Simulation summary

formula  symmetry  case  theory  remark  result  observed
VGe2  P6222  +1% biaxial strain in the (0001) plane  optB86b-vdW  doubtful: the average over energy may be far from the value at the Fermi level itself, and can even change the other way  density of electronic states g(E) within roughly 0.2 eV on either side of the Fermi level 0.618 states/eV per atom  -
hexagonal uranium antimonide  P6_3/mmc  NiAs-type starting geometry  PBEsol+SOC  -  density of electronic states g(E) within roughly 0.2 eV on either side of the Fermi level 2.306 states/eV per atom; largest single-site spin moment (m_max) 2.118 Bohr magnetons; largest orbital moment magnitude on any atom 1.842 Bohr magnetons; energy relative to the rock-salt phase 137.8 meV per atom  USb (NaCl type, Fm-3m): ordered moment = 2.82 μB (for U, extrapolated to 0 K, neutron diffraction)
Gd2Co2B3C  P1  -  GGA-PBEsol  -  density of electronic states g(E) within roughly 0.2 eV on either side of the Fermi level 0.620 states/eV per atom; near-EF spin polarization -4.79 %; largest single-site spin moment (m_max) 6.938 Bohr magnetons  -
orthorhombic IrCo5Ag2  Amm2  +1% [001] uniaxial strain  HISS  -  density of electronic states g(E) within roughly 0.2 eV on either side of the Fermi level 0.308 states/eV per atom; near-EF spin polarization -38.84 %; largest single-site spin moment (m_max) 2.100 Bohr magnetons  -
hexagonal Pd2Se  P6_3/mmc  fixed Pd2Te cell  N12-SX  -  density of electronic states g(E) within roughly 0.2 eV on either side of the Fermi level 0.515 states/eV per atom  -
Rh5Sn3  Cmmm  -2.4% biaxial strain in the (001) plane  GGA-PBEsol  -  density of electronic states g(E) within roughly 0.2 eV on either side of the Fermi level 0.602 states/eV per atom; energy relative to the unstrained structure 18.02 meV per atom; mean in-plane stress σ∥ (positive = tensile) -7.803 GPa  -
orthorhombic La2NiZn3  Pmm2  -  rMS-RPBEl  -  density of electronic states g(E) within roughly 0.2 eV on either side of the Fermi level 0.802 states/eV per atom  -
monoclinic PtV2S6  C2/m  +1% [010] uniaxial strain  r²SCAN+D3(BJ)  -  density of electronic states g(E) within roughly 0.2 eV on either side of the Fermi level 0.175 states/eV per atom; energy relative to the unstrained structure 0.931 meV per atom; uniaxial stress (tension positive) 1.644 GPa  -
hexagonal Sc3O  P6_322  +1.5% equibiaxial strain in (0001), other strain components zero  DFT-LDA  -  density of electronic states g(E) within roughly 0.2 eV on either side of the Fermi level 1.484 states/eV per atom  -
cubic BaSnS3  Pm-3m  P = 12 GPa  vdW-DF-cx  -  density of electronic states g(E) within roughly 0.2 eV on either side of the Fermi level 0.364 states/eV per atom; Voigt–Reuss–Hill shear modulus 47.28 GPa; aggregate Young's modulus Y (VRH) 124.0 GPa; c11 222.5 GPa; c12 53.19 GPa; c44 31.34 GPa  -
A7 phosphorus  R-3m  -3% equibiaxial strain in (0001)  PBEsol+D3(BJ)  doubtful: it relaxed to a cell whose proportions differ from the given one's by over 8%  density of electronic states g(E) within roughly 0.2 eV on either side of the Fermi level 0.276 states/eV per atom; Fermi-surface average of vF 11.95 10⁵ m/s; energy relative to the unstrained structure 17.91 meV per atom; mean in-plane stress σ∥ (positive = tensile) -7.331 GPa  -
tetragonal BaAl2SnO6  P4/mmm  -  LAK  -  density of electronic states g(E) within roughly 0.2 eV on either side of the Fermi level 0.114 states/eV per atom  -
monoclinic TaIr6Ni2  C2/m  -  GGA-PBEsol  -  density of electronic states g(E) within roughly 0.2 eV on either side of the Fermi level 1.057 states/eV per atom  -
rhombohedral Al3Se4  R-3m  fixed In3Se4 cell  rev-vdW-DF2  -  density of electronic states g(E) within roughly 0.2 eV on either side of the Fermi level 0.199 states/eV per atom  -
cubic TiCo  Pm-3m  -2% equibiaxial strain in (110)  rev-vdW-DF2  -  density of electronic states g(E) within roughly 0.2 eV on either side of the Fermi level 1.240 states/eV per atom; Fermi-surface average of vF 3.220 10⁵ m/s; near-EF spin polarization 2.77 %; largest single-site spin moment (m_max) 0.540 Bohr magnetons  -
CeZnPO  R-3m  +0.75% biaxial strain in the (10-10) plane  mBEEF  -  density of electronic states g(E) within roughly 0.2 eV on either side of the Fermi level 0.271 states/eV per atom; near-EF spin polarization 100 %; largest single-site spin moment (m_max) 0.911 Bohr magnetons  -